Simulation summary

| crystal | space group | system | functional | remark | result | experiment |
|---|---|---|---|---|---|---|
| KTaTe3 | Pnma, #62 | - | r2SCAN | - | spin polarization of the current (negative for minority spin) 0.00 %; ω_p,min over all directions 0.13 eV; ħω_p (largest principal component) 0.48 eV; ρ_0λ along the optimal transport axis 565.8 10⁻¹⁶ Ω m²; root mean square Fermi velocity 2.11 10⁵ m/s; ω_p,a 0.13 eV | - |
| DyFeSi3 | I4mm, #107 | - | r2SCAN | - | K_0 130 GPa | - |
| WSeS | Pnnm | - | r2SCAN+D4 | - | total magnetic moment per atom 0.00 μB/atom | - |
| MnSi6C5N2 | Cmc21, #36 | - | r2SCAN | - | ΔH_f -0.49 eV atom⁻¹ | - |
| Sc2Zr | Cmcm, #63 | - | r2SCAN | - | ρ 4.14 g cm⁻³; formation energy with respect to competing phases 24 meV per atom; cohesive energy of the solid 4.56 eV atom⁻¹; electronic density of states at the Fermi level N(E_F) 1.23 per eV per atom | - |
| chromium disilicide | I4/mmm, #139 | - | Boltzmann transport at a constant relaxation time (r2SCAN's bands fitted to HSE06's, with spin-orbit coupling) | - | maximum p-type power factor at 600 K (τ = 10 fs) 21.1 μW/(cm K²); maximum p-type power factor along the best axis at 600 K (τ = 10 fs) 31.1 μW/(cm K²); Seebeck coefficient α (no doping, 600 K) -5 μV/K; conductivity effective mass at an electron concentration of 10²⁰ cm⁻³ and 600 K 0.27 m_0; S (n-type, 10²⁰ cm⁻³, 600 K, constant τ) -83 μV/K; transport effective mass of holes for p = 10²⁰ cm⁻³ at 600 K 0.52 m_0 | - |
| GaGe2 | I41/amd, #141 | - | r2SCAN, from the Fermi surface | - | mean plasma frequency 4.64 eV | - |
| alpha-oxovanadium(IV) sulfate | - | - | r2SCAN+U+rVV10 | the magnetic order is undecided | maximum magnetic moment on an individual atom 0.73 Bohr magnetons; saturation magnetic polarisation J_s 0.15 T; magnetic energy difference ΔE = E_other − E_FM (lowest-energy other order) 0.0 meV per magnetic atom | - |
| Cs2NaSn3Sb3 | P3m1 | - | r2SCAN+rVV10 | - | ρ 4.96 g cm⁻³; formation energy with respect to competing phases 9 meV per atom; cohesive energy of the solid 2.79 eV atom⁻¹ | - |
| MoOs6 | P63/m, #176 | - | r2SCAN, with independent particles | - | imaginary refractive index k of the film at 193 nm 3.11; index of refraction of the film at 193 nm 1.18 | - |
| InPSe2S2 | C2, #5 | - | r2SCAN+rVV10 | - | K_0 25 GPa | - |
| NaLiZnTe2 | P3m1, #156 | - | r2SCAN, of the electrons alone, at long wavelengths | - | birefringence Δn 0.156; refractive index 2.453 | - |
| yttrium orthoborate | C2/c, #15 | temperature: 300, grain: 20 | Boltzmann equation in PET-MAD, on a structure that the potential relaxed and DFT didn't | - | κ_l,avg (grain size 20 nm, 300 K, MLIP-BTE) 2.41 W m-1 K-1 | - |
| La3Sb2Te | Immm, #71 | - | r2SCAN+rVV10 | - | ρ 6.32 g cm⁻³; formation energy with respect to competing phases -4 meV per atom; cohesive energy of the solid 5.12 eV atom⁻¹; electronic density of states at the Fermi level N(E_F) 0.35 per eV per atom | - |
| gadolinium tungstate | Ia-3d, #230 | - | r2SCAN | - | ρ 5.22 g cm⁻³; formation energy with respect to competing phases 68 meV per atom; cohesive energy of the solid 6.65 eV atom⁻¹ | Gd2W3O12 (C2/c): density 7470 kg/m³ |
| Cs2Rb3NaTa2O8 | R3, #146 | - | PBE0 | - | atomic volume 23.8 Å3/atom | - |
| potassium iron disulfide | C2/c, #15 | - | r2SCAN | - | ρ 2.69 g cm⁻³; formation energy with respect to competing phases 32 meV per atom; cohesive energy of the solid 3.87 eV atom⁻¹ | - |
| Mg(VO)2(PO4)2 | P21/c, #14 | - | r2SCAN+U | - | K_0 100 GPa | - |
| TiWO5 | I4, #79 | - | r2SCAN+U | without LO-TO splitting | highest-frequency Γ mode without LO–TO splitting 1043 cm-1 | - |
| Bi2CdSe4 (100) | Fd-3m, #227 | - | r2SCAN | - | ionisation energy 5.47 eV | - |
| CoCr(BO3)2 | R-3 | - | r2SCAN+U | - | ΔH_f -2.22 eV atom⁻¹ | - |
| Rb4NaEr2(SeO3)F9 | R3m, #160 | - | r2SCAN+rVV10 | - | atomic volume 16.4 Å3/atom | - |
| Rb6PdGe4Cl24 | C2/m, #12 | - | a learned potential, harmonic, on a structure that the potential relaxed and DFT didn't | - | lowest Γ-point optical phonon frequency from a machine-learned potential (negative if imaginary) -4 cm-1; maximum phonon frequency at Γ from a machine-learned interatomic potential (no NAC) 476 cm-1; MLIP-predicted frequency of the softest cell-doubling mode (negative for an unstable mode) -2 cm-1; maximum phonon frequency (machine-learning potential) 485 cm-1 | - |
| BeAl2SiN4 (111) | I-42m, #121 | - | r2SCAN | may be polar | surface energy 3.26 J m-2 | - |
| La4As2O4S5 | P1 | - | DD-RSH-CAM with spin-orbit coupling | - | calculated E_g^dir − E_g (DD-RSH-CAM) 0.03 eV | - |
| MnCoP8 | P-1, #2 | - | HSE06 | - | calculated bandgap 0.00 eV | - |
| Ag4NiMnAl2O8 | P2/m | temperature: 300 | r2SCAN+U | - | four-phonon scattering fraction for heat-carrying modes at 300 K from the Boltzmann transport equation with r2SCAN+U 15.7 %; phonon mean free path at 50% cumulative lattice thermal conductivity at 300 K (BTE, r2SCAN+U) 40.7 nm | - |
| NaSc2Te4 | P2/m, #10 | - | phonons alone in PBEsol, at 300 K | - | electron mean free path at 300 K 8.8 nm | - |
| Dy2Fe12As7 | P-6, #174 | double counting: fixed, bands: r2scan, kelvin: 600, wavelength: 5000 | r2SCAN+DMFT at 600 K with no U on the anions and a fixed double counting, paramagnetic, from the conductivity under 0.5 eV | - | plasma energy from the DMFT conductivity integrated up to 0.5 eV 3.41 eV | - |
| MgNiO3 | R-3, #148 | temperature: 300, mass of: Ni, mass: 24.3 | Boltzmann equation in r2SCAN+U, with Ni's mass set to 24.3 | - | fraction of κ_L due to wave-like tunneling at 300 K from the r2SCAN+U Boltzmann transport equation with one element's atomic mass altered 1.39 %; proportion of heat-carrying phonon scattering caused by 4-phonon interactions at 300 K (Peierls-Boltzmann equation, r2SCAN with a Hubbard U correction, one element assigned a different mass) 3.6 %; mean free path Λ_50 at which the normalised cumulative κ_lat reaches 0.5 (r²SCAN+U BTE, one element's mass modified, T = 300 K) 51.9 nm; κ_L along a at 300 K (r2SCAN+U BTE, one element's mass changed) 26.10 W m-1 K-1; b-axis κ_L at 300 K (r2SCAN+U, phonon BTE, one element's mass altered) 26.10 W m-1 K-1; c-axis lattice thermal conductivity at 300 K from the Boltzmann transport equation in r2SCAN+U with the atomic mass of one element modified 20.43 W m-1 K-1 | - |
| Cs3TaTe4 | Pnma | temperature: 300 | r2SCAN+rVV10 | - | r2SCAN Boltzmann-transport lattice thermal conductivity κ_l along the best-conducting direction at 300 K 0.18 W m-1 K-1; average LTC at 300 K excluding isotope scattering, from r2SCAN Boltzmann transport calculations 0.16 W m-1 K-1; r2SCAN BTE 4ph share of heat-carrying phonon scattering at T = 300 K 26.3 %; Λ_50 at 300 K (phonon BTE, r2SCAN) 1.8 nm; κ_lat along the a axis at 300 K from the phonon Boltzmann equation in r2SCAN 0.15 W m-1 K-1; lattice thermal cond. κ_latt ∥ b (T = 300 K, r2SCAN, Boltzmann eq.) 0.18 W m-1 K-1 | - |
| Fe2PdF6 | P42/mnm, #136 | - | r2SCAN+U | - | K_0 108 GPa | - |